Computed values

1. MgSbSiF9 (R3c): r²SCAN+rVV10 net magnetic moment 0.0 μB/atom
2. ZrNb2SbTe6 (I4/mmm, tetragonal): r²SCAN+rVV10 density 7.81 g/cm³, energy above competing phases 67 meV/atom, cohesive energy 4.32 eV/atom
3. In3S4 (C2/m, monoclinic): anisotropic Eliashberg theory in r²SCAN superconducting temperature by anisotropic Eliashberg theory in r2SCAN 3.0 K
4. PbPdO2 (I4/mmm, tetragonal): r2SCAN meta-GGA bulk modulus 85 GPa
5. YAsSe (Cmce, orthorhombic): r2SCAN meta-GGA volume 22 Å³/atom
6. K4In3AlP4 (Pm, monoclinic): r2SCAN meta-GGA shear modulus 12 GPa, Young's modulus 33 GPa
7. Sc2SbI2 (P-3m1, trigonal): r2SCAN meta-GGA bulk modulus 20 GPa
8. HgCdTe2 (P3m1, trigonal): r2SCAN meta-GGA volume 35 Å³/atom
9. Mn2PdAl2B2 (Cmmm): r2SCAN meta-GGA formation energy -0.5 eV/atom
10. CsPrMgS3 (Cmcm): HSE06 hybrid DFT (remark: 4f levels left out) calculated least direct gap 3.70 eV
11. CaAl2O4 (P21/c, monoclinic): r2SCAN meta-GGA free path beyond which half of the heat is carried at 300 K by the Boltzmann equation in r2SCAN 14.7 nm, share of the heat-carrying phonons' scattering that is by four-phonon collisions at 300 K by the Boltzmann equation in r2SCAN 12.0 %
12. LiCu2TaS4 (P-42m, tetragonal), temperature: 300: Boltzmann equation in the hybrid HSE06 mean lattice thermal conductivity at 300 K by the Boltzmann equation in HSE06 4.28 W/(m K), lattice thermal conductivity in its worst direction at 300 K by the Boltzmann equation in HSE06 1.92 W/(m K), ratio of the best direction's lattice thermal conductivity to the worst's at 300 K by the Boltzmann equation in HSE06 2.84, mean width of the phonons, as a share of their frequency, at 300 K by the Boltzmann equation in HSE06 4.07 %, share of the lattice thermal conductivity that is tunnelling between modes at 300 K by the Boltzmann equation in HSE06 2.75 %
13. CaPo (P63/mmc, hexagonal), (10-13) surface plane: r²SCAN+rVV10 surface energy 0.6 J/m2
14. MgTi2O4 (R3m, rhombohedral): r2SCAN meta-GGA volume that the moments add 0.89 %, magnetic deformation 0.47 %
15. Sc3B3N (Cmcm, orthorhombic): DFT (PBEsol) formation energy -1.1 eV/atom
16. Sc8MgRu12Sn3 (I4/mmm, tetragonal): r2SCAN meta-GGA volume 16 Å³/atom
17. Ti2Ge (P-62m, hexagonal): r2SCAN meta-GGA net magnetic moment 0.0 μB/atom
18. Cs2RbCdGaTe4 (P212121, orthorhombic): HSE06 hybrid DFT calculated least direct gap 2.67 eV, density 4.49 g/cm³, energy above competing phases 0 meV/atom
19. Au2S (Pn-3m, cubic): r²SCAN+rVV10 net magnetic moment 0.0 μB/atom
20. Th2S3-type Ti2O3: r2SCAN meta-GGA net magnetic moment 0.0 μB/atom
21. Li3TlF6 (Pna21, orthorhombic): HSE06 hybrid DFT calculated least direct gap 5.34 eV
22. CdAu2SiTe4 (I-42m, tetragonal): HSE06+D3 net magnetic moment 0.0 μB/atom
23. Li4CuZnSi2 (P-4m2, tetragonal): r2SCAN meta-GGA formation energy -0.3 eV/atom
24. chalcopyrite ZnGeAs2 (I-42d, tetragonal): HSE06 hybrid DFT calculated band gap 1.0 eV; vs measured: band gap = 1.15 eV (chalcopyrite, 300 K)